Computed values

| crystal | symmetry | system | experiment | theory | result |
|---|---|---|---|---|---|
| W₂Ti₂C₃ | #166 | - | - | HSE06 | calculated band gap 0.00 eV |
| G-phase Al₁₂Mn | - | at 10 GPa | Al12Mn (1/0 cubic approximant, Im-3) at ambient pressure: a = 7.5 Å | r2SCAN | lattice constant a 7.203 Å; density 3.366 g/cm³; mean distance to the nearest neighbour 2.577 Å; shortest distance from Al to its first shell of neighbours 2.577 Å; longest distance from Al to its first shell of neighbours 2.779 Å; change in volume -8.018 % |